The reaction Mo(C6H6)2 → C12H11Mo* + H* (by C-H scission) at a full inhibitor layer of acetic acid (bound by AcOH → C2H3O2* + ½ H2; 7.4 per nm²) on bare W(110) (1.48 nm² cell) was studied in optB88-vdW//r2SCAN+rVV10 (remark: not checked against measurements; a structure isn't fully relaxed; from a constrained structure, not a true saddle; the inhibitors move aside, over an unknown barrier), where its apparent barrier (transition state vs. separated reactants) equals 6.59 eV and its shift of the transition-state energy by the inhibitor, inhibited less uninhibited surface, each at its best site equals 9.45 eV.
Within rev-vdW-DF2//r2SCAN+rVV10, the reaction O-H* + AlMe3 → O-AlMe2* + CH4 (AlMe3 = trimethylaluminium) at a full inhibitor layer of bis(dimethylamino)dimethylsilane (bound by SiMe2(NMe2)2 + H* → SiC4H12N* + C2H7N; 2.1 per nm²), less one molecule per cell, on amorphous SiO2 with 4.1 OH per 100 Å² of surface (supercell area of 1.45 nm²) (remark: not checked against measurements; one patch of a glass that a learned potential made; the reference layer relaxed to a lower form; the slab has a lower form) is found to have an apparent barrier (transition state vs. separated reactants) of -0.27 eV, a ΔE‡ (from the adsorbed state) of 0.74 eV, a shift of the transition-state energy by the inhibitor, inhibited less uninhibited surface, each at its best site of 0.52 eV, an adsorbed-product state energy with respect to the isolated reactants of -1.95 eV and a ΔE, separated reactants → separated products of -1.80 eV.
The reaction [C5H6O2]H* + Hf(NMe2)4 → [C5H6O2]Hf(NMe2)3* + HNMe2 (Hf(NMe2)4 = tetrakis(dimethylamido)hafnium) at a full inhibitor layer of acetylacetone (enol) (bound by Hacac → C5H7O2* + ½ H2; 2.5 per nm²) on clean Ru(0001) (supercell area of 1.57 nm²) was studied in r2SCAN+rVV10 (remark: not checked against measurements), where its apparent barrier (transition state vs. separated reactants) equals -0.18 eV, its ΔE‡ (from the adsorbed state) equals 0.80 eV, its adsorbed-product state energy with respect to the isolated reactants equals -1.59 eV and its ΔE, separated reactants → separated products equals -0.90 eV.
The reaction [C4H10O3Si]H* + HfCp(NMe2)3 → [C4H10O3Si]Hf(C5H5)(NMe2)2* + HNMe2 (HfCp(NMe2)3 = (cyclopentadienyl)tris(dimethylamido)hafnium) at a full inhibitor layer of butyltrihydroxysilane (bound by Si(nBu)(OH)3 + NH2* → SiC4H11O3* + NH3; 3.4 per nm²) on amorphous Si3N4 with 4.3 NH2 and 4.3 NH per nm² (1.16 nm² cell) was studied in HSE06-D3(BJ)//r2SCAN+rVV10 (remark: not checked against measurements; an unconfirmed saddle; its edge-sharing tetrahedra may be unusually reactive; one patch of a glass that a learned potential made; the slab has a lower form), where its apparent barrier (transition state vs. separated reactants) equals 0.09 eV and its ΔE‡ (from the adsorbed state) equals 0.79 eV.